Simulation summary

Calculations on AgCr3O8 (C2/m) with r2SCAN+U yield an RMS atomic displacement (Ag, a axis, 298 K) of 0.111 Å, an Ag rms displacement from equilibrium along b, ⟨u_b²⟩^(1/2), at 298 K of 0.140 Å, an Ag c-axis RMS displacement at 298 K of 0.095 Å, an RMS atomic displacement (Cr, a axis, 298 K) of 0.077 Å, a Cr rms displacement from equilibrium along b, ⟨u_b²⟩^(1/2), at 298 K of 0.078 Å and a Cr c-axis RMS displacement at 298 K of 0.085 Å.

Calculations on Mn2Se3S (Pm) with r2SCAN+rVV10 yield an RMS atomic displacement (Mn, a axis, 298 K) of 0.085 Å, a Mn rms displacement from equilibrium along b, ⟨u_b²⟩^(1/2), at 298 K of 0.083 Å, a Mn c-axis RMS displacement at 298 K of 0.111 Å, an RMS atomic displacement (Se, a axis, 298 K) of 0.093 Å, a Se rms displacement from equilibrium along b, ⟨u_b²⟩^(1/2), at 298 K of 0.090 Å and a Se c-axis RMS displacement at 298 K of 0.107 Å.

With r2SCAN+rVV10, we obtain for LaY2ScSe6 (R3) a Se c-axis RMS displacement at 298 K of 0.120 Å and a root mean square atomic displacement (Se, ⊥ c, 298 K) of 0.113 Å.

With r2SCAN+U, we obtain for CoSb2O6 (P-31m) a Co c-axis RMS displacement at 298 K of 0.081 Å, a root mean square atomic displacement (Co, ⊥ c, 298 K) of 0.074 Å, a Sb c-axis RMS displacement at 298 K of 0.068 Å, a root mean square atomic displacement (Sb, ⊥ c, 298 K) of 0.054 Å, an O c-axis RMS displacement at 298 K of 0.077 Å and a root mean square atomic displacement (O, ⊥ c, 298 K) of 0.073 Å.

With r2SCAN+U, we obtain for NiSrSi2O6 (C2/c) an RMS atomic displacement (Si, a axis, 298 K) of 0.060 Å, a Si rms displacement from equilibrium along b, ⟨u_b²⟩^(1/2), at 298 K of 0.065 Å, a Si c-axis RMS displacement at 298 K of 0.060 Å, an RMS atomic displacement (O, a axis, 298 K) of 0.081 Å, an O rms displacement from equilibrium along b, ⟨u_b²⟩^(1/2), at 298 K of 0.081 Å and an O c-axis RMS displacement at 298 K of 0.077 Å.

Calculations on Ba6Te5Se (C2/m) with r2SCAN+rVV10 yield an RMS atomic displacement (Se, a axis, 298 K) of 0.118 Å, a Se rms displacement from equilibrium along b, ⟨u_b²⟩^(1/2), at 298 K of 0.118 Å and a Se c-axis RMS displacement at 298 K of 0.118 Å.

Calculations on CrAlGa2S6 (C2/c) with r2SCAN meta-GGA yield an RMS atomic displacement (Ga, a axis, 298 K) of 0.087 Å, a Ga rms displacement from equilibrium along b, ⟨u_b²⟩^(1/2), at 298 K of 0.083 Å, a Ga c-axis RMS displacement at 298 K of 0.082 Å, an RMS atomic displacement (Al, a axis, 298 K) of 0.091 Å, an Al rms displacement from equilibrium along b, ⟨u_b²⟩^(1/2), at 298 K of 0.088 Å and an Al c-axis RMS displacement at 298 K of 0.083 Å.

Calculations on ZnAg2CaF8 (P-1) with r2SCAN meta-GGA yield an RMS atomic displacement (Zn, a axis, 298 K) of 0.109 Å, a Zn rms displacement from equilibrium along b, ⟨u_b²⟩^(1/2), at 298 K of 0.109 Å, a Zn c-axis RMS displacement at 298 K of 0.094 Å, an RMS atomic displacement (F, a axis, 298 K) of 0.163 Å, a F rms displacement from equilibrium along b, ⟨u_b²⟩^(1/2), at 298 K of 0.162 Å and a F c-axis RMS displacement at 298 K of 0.121 Å.

Calculations on CeSr2O4 (Pbam) with r2SCAN meta-GGA yield an RMS atomic displacement (Sr, a axis, 298 K) of 0.074 Å, a Sr rms displacement from equilibrium along b, ⟨u_b²⟩^(1/2), at 298 K of 0.087 Å, a Sr c-axis RMS displacement at 298 K of 0.076 Å, an RMS atomic displacement (Ce, a axis, 298 K) of 0.073 Å, a Ce rms displacement from equilibrium along b, ⟨u_b²⟩^(1/2), at 298 K of 0.068 Å and a Ce c-axis RMS displacement at 298 K of 0.058 Å.

With r2SCAN meta-GGA, we obtain for Cs2SnGe3O9 (P63/m) an O c-axis RMS displacement at 298 K of 0.121 Å and a root mean square atomic displacement (O, ⊥ c, 298 K) of 0.107 Å.

Calculations on BaCuS3 (P21) with r2SCAN+rVV10 yield an RMS atomic displacement (S, a axis, 298 K) of 0.113 Å, a S rms displacement from equilibrium along b, ⟨u_b²⟩^(1/2), at 298 K of 0.127 Å and a S c-axis RMS displacement at 298 K of 0.123 Å.

Calculations on CsAgCl2 (Cmcm) with r2SCAN+rVV10 yield an RMS atomic displacement (Cs, a axis, 298 K) of 0.150 Å, a Cs rms displacement from equilibrium along b, ⟨u_b²⟩^(1/2), at 298 K of 0.168 Å, a Cs c-axis RMS displacement at 298 K of 0.167 Å, an RMS atomic displacement (Ag, a axis, 298 K) of 0.204 Å, an Ag rms displacement from equilibrium along b, ⟨u_b²⟩^(1/2), at 298 K of 0.158 Å and an Ag c-axis RMS displacement at 298 K of 0.182 Å.

Calculations on YbBr2 (Pbca) with r2SCAN+rVV10 yield an RMS atomic displacement (Yb, a axis, 298 K) of 0.122 Å, an Yb rms displacement from equilibrium along b, ⟨u_b²⟩^(1/2), at 298 K of 0.121 Å, an Yb c-axis RMS displacement at 298 K of 0.112 Å, an RMS atomic displacement (Br, a axis, 298 K) of 0.130 Å, a Br rms displacement from equilibrium along b, ⟨u_b²⟩^(1/2), at 298 K of 0.128 Å and a Br c-axis RMS displacement at 298 K of 0.121 Å.

Calculations on LaCaNS (R3m) with r2SCAN meta-GGA yield a S c-axis RMS displacement at 298 K of 0.084 Å and a root mean square atomic displacement (S, ⊥ c, 298 K) of 0.087 Å.

Calculations on Zn2SnGeN4 (Pmn21) with r2SCAN meta-GGA yield an RMS atomic displacement (Ge, a axis, 298 K) of 0.056 Å, a Ge rms displacement from equilibrium along b, ⟨u_b²⟩^(1/2), at 298 K of 0.058 Å, a Ge c-axis RMS displacement at 298 K of 0.058 Å, an RMS atomic displacement (N, a axis, 298 K) of 0.068 Å, a N rms displacement from equilibrium along b, ⟨u_b²⟩^(1/2), at 298 K of 0.067 Å and a N c-axis RMS displacement at 298 K of 0.068 Å.

Calculations on K3CuC4N4 (R3c) with r2SCAN meta-GGA yield a K c-axis RMS displacement at 298 K of 0.161 Å, a root mean square atomic displacement (K, ⊥ c, 298 K) of 0.201 Å, a Cu c-axis RMS displacement at 298 K of 0.163 Å, a root mean square atomic displacement (Cu, ⊥ c, 298 K) of 0.161 Å, a C c-axis RMS displacement at 298 K of 0.159 Å and a root mean square atomic displacement (C, ⊥ c, 298 K) of 0.168 Å.

Calculations on SrIrGe3 (I4mm) with r2SCAN meta-GGA yield a Sr c-axis RMS displacement at 298 K of 0.088 Å, a root mean square atomic displacement (Sr, ⊥ c, 298 K) of 0.092 Å, an Ir c-axis RMS displacement at 298 K of 0.070 Å, a root mean square atomic displacement (Ir, ⊥ c, 298 K) of 0.071 Å, a Ge c-axis RMS displacement at 298 K of 0.083 Å and a root mean square atomic displacement (Ge, ⊥ c, 298 K) of 0.092 Å.

Calculations on SnLa2SrO6 (R-3) with r2SCAN meta-GGA yield an O c-axis RMS displacement at 298 K of 0.112 Å and a root mean square atomic displacement (O, ⊥ c, 298 K) of 0.095 Å.

Calculations on Al9Co3Y2 (Cmcm) with r2SCAN meta-GGA yield an RMS atomic displacement (Y, a axis, 298 K) of 0.072 Å, an Y rms displacement from equilibrium along b, ⟨u_b²⟩^(1/2), at 298 K of 0.068 Å, an Y c-axis RMS displacement at 298 K of 0.066 Å, an RMS atomic displacement (Co, a axis, 298 K) of 0.063 Å, a Co rms displacement from equilibrium along b, ⟨u_b²⟩^(1/2), at 298 K of 0.065 Å and a Co c-axis RMS displacement at 298 K of 0.067 Å.

With r2SCAN meta-GGA, we obtain for RbIO2F2 (Pca21) an RMS atomic displacement (Rb, a axis, 298 K) of 0.165 Å, a Rb rms displacement from equilibrium along b, ⟨u_b²⟩^(1/2), at 298 K of 0.166 Å, a Rb c-axis RMS displacement at 298 K of 0.167 Å, an RMS atomic displacement (I, a axis, 298 K) of 0.129 Å, an I rms displacement from equilibrium along b, ⟨u_b²⟩^(1/2), at 298 K of 0.139 Å and an I c-axis RMS displacement at 298 K of 0.141 Å.

With r2SCAN+rVV10, we obtain for Rb6OTe2 (P-3m1) a Rb c-axis RMS displacement at 298 K of 0.164 Å, a root mean square atomic displacement (Rb, ⊥ c, 298 K) of 0.168 Å, an O c-axis RMS displacement at 298 K of 0.169 Å, a root mean square atomic displacement (O, ⊥ c, 298 K) of 0.131 Å, a Te c-axis RMS displacement at 298 K of 0.134 Å and a root mean square atomic displacement (Te, ⊥ c, 298 K) of 0.143 Å.

With r2SCAN meta-GGA, we obtain for Zr9V4S (Cmcm) an RMS atomic displacement (Zr, a axis, 298 K) of 0.092 Å, a Zr rms displacement from equilibrium along b, ⟨u_b²⟩^(1/2), at 298 K of 0.098 Å, a Zr c-axis RMS displacement at 298 K of 0.100 Å, an RMS atomic displacement (V, a axis, 298 K) of 0.093 Å, a V rms displacement from equilibrium along b, ⟨u_b²⟩^(1/2), at 298 K of 0.093 Å and a V c-axis RMS displacement at 298 K of 0.091 Å.

With r2SCAN+rVV10, we obtain for Zn2MgK2Se4 (C2/m) an RMS atomic displacement (Zn, a axis, 298 K) of 0.121 Å, a Zn rms displacement from equilibrium along b, ⟨u_b²⟩^(1/2), at 298 K of 0.118 Å, a Zn c-axis RMS displacement at 298 K of 0.145 Å, an RMS atomic displacement (Se, a axis, 298 K) of 0.117 Å, a Se rms displacement from equilibrium along b, ⟨u_b²⟩^(1/2), at 298 K of 0.107 Å and a Se c-axis RMS displacement at 298 K of 0.112 Å.

With r2SCAN meta-GGA, we obtain for BaNaBO3 (C2/m) an RMS atomic displacement (B, a axis, 298 K) of 0.080 Å, a B rms displacement from equilibrium along b, ⟨u_b²⟩^(1/2), at 298 K of 0.086 Å, a B c-axis RMS displacement at 298 K of 0.091 Å, an RMS atomic displacement (O, a axis, 298 K) of 0.090 Å, an O rms displacement from equilibrium along b, ⟨u_b²⟩^(1/2), at 298 K of 0.093 Å and an O c-axis RMS displacement at 298 K of 0.142 Å.

With r2SCAN meta-GGA, we obtain for ScKH2As2O8 (C2/c) an RMS atomic displacement (K, a axis, 298 K) of 0.177 Å, a K rms displacement from equilibrium along b, ⟨u_b²⟩^(1/2), at 298 K of 0.179 Å, a K c-axis RMS displacement at 298 K of 0.130 Å, an RMS atomic displacement (Sc, a axis, 298 K) of 0.091 Å, a Sc rms displacement from equilibrium along b, ⟨u_b²⟩^(1/2), at 298 K of 0.080 Å and a Sc c-axis RMS displacement at 298 K of 0.085 Å.

With r2SCAN meta-GGA, we obtain for Zn3WN4 (I-42m) a Zn c-axis RMS displacement at 298 K of 0.081 Å, a root mean square atomic displacement (Zn, ⊥ c, 298 K) of 0.078 Å, a W c-axis RMS displacement at 298 K of 0.059 Å, a root mean square atomic displacement (W, ⊥ c, 298 K) of 0.055 Å, a N c-axis RMS displacement at 298 K of 0.076 Å and a root mean square atomic displacement (N, ⊥ c, 298 K) of 0.073 Å.

Calculations on Al10MgO16 (R3m) with r2SCAN meta-GGA yield a Mg c-axis RMS displacement at 298 K of 0.069 Å, a root mean square atomic displacement (Mg, ⊥ c, 298 K) of 0.061 Å, an Al c-axis RMS displacement at 298 K of 0.060 Å, a root mean square atomic displacement (Al, ⊥ c, 298 K) of 0.056 Å, an O c-axis RMS displacement at 298 K of 0.064 Å and a root mean square atomic displacement (O, ⊥ c, 298 K) of 0.061 Å.

Calculations on Tl2CS3 (C2/c) with r2SCAN+rVV10 yield an RMS atomic displacement (Tl, a axis, 298 K) of 0.194 Å, a Tl rms displacement from equilibrium along b, ⟨u_b²⟩^(1/2), at 298 K of 0.203 Å, a Tl c-axis RMS displacement at 298 K of 0.180 Å, an RMS atomic displacement (C, a axis, 298 K) of 0.138 Å, a C rms displacement from equilibrium along b, ⟨u_b²⟩^(1/2), at 298 K of 0.153 Å and a C c-axis RMS displacement at 298 K of 0.146 Å.

With r2SCAN+U, we obtain for Ni2SrO4 (P21/m) an RMS atomic displacement (O, a axis, 298 K) of 0.073 Å, an O rms displacement from equilibrium along b, ⟨u_b²⟩^(1/2), at 298 K of 0.080 Å and an O c-axis RMS displacement at 298 K of 0.080 Å.

With r2SCAN meta-GGA, we obtain for Sr4AlTaO8 (Cmmm) an RMS atomic displacement (Sr, a axis, 298 K) of 0.082 Å, a Sr rms displacement from equilibrium along b, ⟨u_b²⟩^(1/2), at 298 K of 0.066 Å, a Sr c-axis RMS displacement at 298 K of 0.081 Å, an RMS atomic displacement (Al, a axis, 298 K) of 0.057 Å, an Al rms displacement from equilibrium along b, ⟨u_b²⟩^(1/2), at 298 K of 0.071 Å and an Al c-axis RMS displacement at 298 K of 0.057 Å.

Calculations on MoAlIn2O6 (R3) with r2SCAN+U yield an In c-axis RMS displacement at 298 K of 0.068 Å, a root mean square atomic displacement (In, ⊥ c, 298 K) of 0.059 Å, an Al c-axis RMS displacement at 298 K of 0.065 Å, a root mean square atomic displacement (Al, ⊥ c, 298 K) of 0.060 Å, a Mo c-axis RMS displacement at 298 K of 0.057 Å and a root mean square atomic displacement (Mo, ⊥ c, 298 K) of 0.052 Å.

With r2SCAN meta-GGA, we obtain for Y2BaSi2O7F2 (P-1) an RMS atomic displacement (Si, a axis, 298 K) of 0.063 Å, a Si rms displacement from equilibrium along b, ⟨u_b²⟩^(1/2), at 298 K of 0.064 Å, a Si c-axis RMS displacement at 298 K of 0.064 Å, an RMS atomic displacement (O, a axis, 298 K) of 0.083 Å, an O rms displacement from equilibrium along b, ⟨u_b²⟩^(1/2), at 298 K of 0.086 Å and an O c-axis RMS displacement at 298 K of 0.080 Å.